According to r²SCAN+rVV10//rev-vdW-DF2, adsorbed cyclo-C(CH3)CH2CH2CH2CH2CH on the (110) surface of molybdenum (remark: the same calculation in rev-vdW-DF2 missed its lab check) has a ΔE_ads (negative for stable adsorption) of -1.78 eV and a formation energy ΔEf with respect to gaseous CH4 and H2 of 4.67 eV.
According to HSE06-D3//r²SCAN+rVV10, NH3 on NH2/H-terminated GaN(10-10), one NH2 per top Ga and one H per top N (coverage 1.01 per nm², intact) (remark: not checked against measurements) has a binding energy to the surface (negative if bound) of -0.41 eV.
At the r²SCAN+rVV10 level, one Pt atom adsorbed on free-standing monolayer h-BN with a six-atom (one-ring) hole whose 6 rim atoms are each capped by one H (at the transition state for passing through) (remark: the highest hop lies on one face, not in the crossing) shows a perpendicular distance from the mid-plane of the sheet of 1.68 Å, a Bader charge on the Pt atom of -0.07 e, a local magnetic moment on the Pt atom from Hirshfeld partitioning of 0.03 Bohr magnetons, a total spin moment M_tot of 0 Bohr magnetons, a shortest Pt-N distance of 2.23 Å and a shortest Pt-B distance of 2.31 Å.
According to unimolecular rate theory on ωB97M-V//PBE0-D3(BJ), gaseous cyclo[CH(CH3)CH2CH2CH2CH2] (10 Pa in 100 Pa of N2) (remark: this method missed its lab check on main-group rates; faster routes may be missing) has a log10 of the upper limit to the total single-step unimolecular decomposition rate in s⁻¹ at 100 °C of -31.5, a log10 of the upper limit to the total single-step unimolecular decomposition rate in s⁻¹ at 200 °C of -20.8, a log10 of the upper limit to the total single-step unimolecular decomposition rate in s⁻¹ at 300 °C of -13.8, a log10 of the upper limit to the total single-step unimolecular decomposition rate in s⁻¹ at 400 °C of -8.9 and a conservative (lower-bound) decomposition temperature, total one-step unimolecular rate of 0.01 s⁻¹ of 615 °C.
According to r²SCAN+rVV10, wurtzite ZnO with Hf on 2.08% of the cation sites and compensating vacancies on 2.08% of the cation sites (stress-free, one quasi-random Zn46HfO48 cell) has a density ρ of 5.814 g/cc, an effective polar phonon wavenumber perpendicular to c of 395 cm^-1 and an effective frequency of polar phonons polarised along c of 352 cm^-1.
At the ωB97M-V/SMD//B3LYP-D4 level, the first intermediate in the aqueous cleavage of the Si-O bond of Si(CH3)(OH)2-OSi(OH)3 (a cluster model of a low-k organosilicate) by HF with H3O⁺ (3 further explicit waters, etchant at 1 mol/L, its parts already together, associative path; at this point: adduct) shows a WBI of the Si–O bond to the leaving group of 0.68, a q_IAO(central Si) of 1.84 e, a partial charge on the leaving oxygen from intrinsic atomic orbital analysis of -1.02 e and a Wiberg bond index of the newly formed Si–F bond of 0.50.
According to scalar-relativistic r²SCAN, an isolated pair of neutral Cr and Bi atoms (lowest electronic state found, spin-unrestricted) has a spin-squared expectation value ⟨S²⟩ at 2.2 Å of 5.05 and a spin-squared expectation value ⟨S²⟩ at 2.4 Å of 5.34.
At the r²SCAN ΔSCF on r²SCAN+rVV10 geometries level, a C atom (in C3H9Si; bonded to 3 H and Si; one of 3 alike) of the adsorbed product of the step O-H* + SiMe3(NMe2) → O-SiMe3* + HNMe2 on TiN(111), with a full layer of O in the places of the next N, and H on one O in three (coverage 1.08 per nm²) (remark: its lab check passed, but had no case like this; an idealized termination; the product may have lower forms; the hole is probably overscreened in this small cell) shows a C 1s core-level binding energy (CLBE, Fermi-level reference, aligned to one measured peak) of 284.44 eV.
At the r²SCAN+rVV10 level, α-PbO2-type TiO2 with 2 Zr for Ti in 8 formula units (one quasi-random cell, stress-free, space group Pc) (remark: not checked against measurements; the α-PbO2-type cell's phonons weren't tested) shows a shortest crystallographic axis length of 4.687 Å, an intermediate unit-cell length of 4.940 Å, a largest of the lattice constants a, b and c of 5.525 Å, a formula-unit volume of 31.98 Å³ and a maximum ionic displacement relative to the ideal sites of 0.22 Å.
According to transition-state theory on r²SCAN+rVV10, the reaction [C2H3O2]* + AlMe3 → Me* + [C2H3O2]AlMe2* (AlMe3 = trimethylaluminium) at a full inhibitor layer of acetic acid (bound by AcOH → C2H3O2* + ½ H2; 7.6 per nm²) on clean Ru(0001) surface (1.57 nm² cell, gas at 10 Pa) (remark: not checked against measurements; a chelated product may be lower; with estimated vibrations) has a log10 kr (reverse reaction, kr in s⁻¹) at 250 °C of -1.5.
At the DFT (r2SCAN) level, interfacial B in the Ir(111)/Si3N4(0001) coincidence interface (beta polymorph of Si3N4) (most stable interstitial site, one solute atom per 1.60 nm², matched at 25:3 surface cells, rotated by 30°, Si3N4 strained by 3.2% and 3.2%) (remark: not checked against measurements; an idealized interface, with no sites tried inside the Si3N4) shows an energy of the segregated solute minus that of the solute on an interstitial site in bulk Ir of -2.64 eV.
According to LAK on r²SCAN geometries, an O atom (neighbours Ga at 1.84 Å (which has 4 O), Zn at 1.95 Å (4 O), In at 2.09 Å (5 O); 2.58 Å from the defect) at an O vacancy holding one H (charge +1; as H on metal; the missing O was bonded to 1 In, 1 Ga and 1 Zn; nearest metals Zn at 2.0 Å, Ga at 2.0 Å, In at 2.5 Å, Ga at 2.7 Å and Ga at 3.1 Å) in amorphous-phase InGaZnO4 (remark: such values missed their lab check; a learned potential made the glass) has a ¹⁷O C_Q of 4.94 MHz and a η (EFG) of 0.38.
According to HSE06 on r²SCAN geometries, an In atom (bonded to 6 O; 3.31 Å from the defect) at an O vacancy (charge +2; the missing O was bonded to 4 In; nearest metals In at 2.1 Å, In at 2.3 Å, In at 2.7 Å, In at 2.9 Å and In at 3.2 Å) in In-Ga-Zn oxide (amorphous, 10:1:1 metal atomic ratio) (remark: such values missed their lab check, which had only other elements; a learned potential made the glass; the sign means little, as η is near 1) has a ¹¹⁵In NMR quadrupolar coupling parameter C_Q of 77 MHz.
At the r²SCAN with semicore states level, the 60 Ga atoms in amorphous In-Ga-O with In:Ga = 1:5 (defect-free, quenched sample 1) (remark: such values missed their lab check; a learned potential made the glass) shows an overall mean magnitude of the ⁷¹Ga NMR quadrupolar coupling C_Q of 17.7 MHz, a ⟨abs(C_Q)⟩ of ⁷¹Ga over the 31 sites with 4 Ga–O bonds each of 18.1 MHz, a ⟨abs(C_Q)⟩ of ⁷¹Ga over the 25 sites with 5 Ga–O bonds each of 18.1 MHz and a ⟨abs(C_Q)⟩ of ⁷¹Ga over the 4 sites with 6 Ga–O bonds each of 12.1 MHz.
At the PBE0-D3(BJ) on r²SCAN+rVV10 geometries level, one Ne atom in vitreous Si3N4 (at one cell's bottleneck, in a ring of 5 Si and 5 N atoms, centred 1.69 Å from the nearest atom of the undisturbed glass, closest contact Ne to N 2.07 Å) (remark: not checked against measurements; a learned potential made the glass) shows an Ea for permeation (highest transition state on the easiest route through the glass vs. the free gas) of 4.13 eV and a migration barrier from the lowest-energy site to the highest saddle point on the most favorable path through the glass of 3.46 eV.
At the PBE0-D3(BJ) level, the gas-phase reaction MoO2Et2 → MoO2HEt + C2H4 (remark: not checked against measurements) shows a reaction enthalpy change, ΔH_rxn (298 K) of 135.3 kJ mol⁻¹ and a ΔrS(298 K, 1 bar) of 137 J/(mol K).
According to LAK on r²SCAN geometries, an O atom (bonded to 2 Ga and 1 Zn; 2.64 Å from the defect) at interstitial H (charge -1; as H on metal; nearest metals Zn at 1.7 Å, Ga at 1.7 Å, Zn at 3.1 Å, Ga at 3.2 Å and Zn at 3.2 Å) in amorphous Ga-Zn-O with Ga:Zn = 5:1 (remark: such values missed their lab check; a learned potential made the glass; usually not the lowest form at this charge; includes a lasting rearrangement of the glass) has a ¹⁷O C_Q of 5.69 MHz.
At the RPBE level, B diffusing interstitially in cobalt metal (space group P63/mmc) (ferromagnetic, at the highest saddle for diffusion in three dimensions, B next to 3 Co) shows a minimum B-Co distance of 1.82 Å, a separation of the boron atom from the closest ideal B-neighboring cobalt lattice site of 1.45 Å and a boron hopping distance of 2.03 Å.
According to r²SCAN with a full core hole, an O atom (neighbours Ga at 1.85 Å (which has 5 O), In at 2.03 Å (4 O), In at 2.14 Å (6 O)) in In-Ga-Zn oxide (amorphous, 4:1:1 metal atomic ratio) (defect-free, quenched sample 2, 1 eV broadening, energy scale calibrated to ZnO's measured peak) (remark: not checked against measurements; a learned potential made the glass) has an absolute height of the 1st of 3 peaks in the oxygen K-edge absorption spectrum of 1.05 Mb, a peak absorption cross section at the oxygen K edge (2nd peak out of 3) of 0.75 Mb and an O K-edge XANES intensity at the top of peak 3 of 3 (as a cross section) of 0.62 Mb.
According to RPBE-D3//r²SCAN+rVV10, adsorbed AsH3 on amorphous SiO2 at an OH coverage of 4.1 groups per nm² (coverage 0.69 per nm², intact) (remark: the same calculation in r2SCAN+rVV10 missed its lab check; one small patch, and a learned potential made the glass; the surface is metastable, as it has a lower form) has a binding energy to the surface (negative if bound) of -0.43 eV.
At the r²SCAN on HSE06 geometries level, N on O's site in wurtzite ZnO (space group P63mc) (charge 0, spin 1/2, about Cs symmetry, nucleus: O with 4 Zn at 1.96 to 1.98 Å, 3.27 Å from the atom with the most spin, mean of 2 alike) (remark: its structure isn't quite that of the measured centre) shows a ¹⁷O quadrupole coupling constant of -0.29 MHz and a local spin population from Voronoi analysis of 0.004 electrons.
According to CCSD(T)//ωB97X-D3(BJ), the fragmentation of an isolated BCl(AsH3) molecule into BCl⁻ and AsH3 upon electron attachment (remark: not checked against measurements; the neutral has a lower form) has a thermochemical threshold at 0 K of 0.13 eV.
At the DD-PBE0 level, interstitial N2 in amorphous Ga-Zn-O (Ga:Zn = 1:5) (Fermi level at the conduction band minimum, against N2 gas) (remark: a learned potential made the glass; not checked against measurements; without dispersion) shows a site-to-site spread (1σ) in formation energy next to voids for charge state 0 of 0.42 eV.
According to RPBE, V_O defect in the interface region of GeO2 on Ge(001) (0.6 Å into the amorphous GeO2 from interface 1, total charge 0, reaction: Ge-Ge + H2O → Ge-OH + H-Ge) (remark: one path at one site in one model; an end point may not be fully relaxed; may include a change elsewhere in the stack; not checked against measurements) has a ΔETS vs. neutral site + H2O(g) of 1.10 eV and an EFS − E(site⁰) − E(H2O, gas) of 0.25 eV.